DFT results

Compound, Symmetry, System, Method, "Near-Fermi-level density of states (DOS, window half-width ≈ 0.4 eV) [states/eV per atom]"
Sc6BiO12, R-3, "neutral O vacancy (4-fold site), 38-atom cell", BLYP, 0.000